First-principles data

We ran PBEsol on AlIn₃P₂O₁₀ [P1] (remark: doubtful) and found that its orientationally averaged effective hole mass (harmonic average) is 2.739 m_0.
We ran LDA on a sheet of WMo₂S₆ [Cm] (1 layer) and found that its orientationally averaged effective hole mass (harmonic average) is 0.538 m_0.